Simulation summary

- In2O7Si2 (space group C2/m, No. 12): MACE-MPA-0+D3(BJ) (machine-learned potential) formation energy -2.48 eV/atom
- tantalum molybdenum nitride (TaMoN) (space group P4/nmm, No. 129), nitrogen-site oxygen, 1 in 8: GGA-PBE density of states within about 0.4 eV of the Fermi level 0.287 states/eV per atom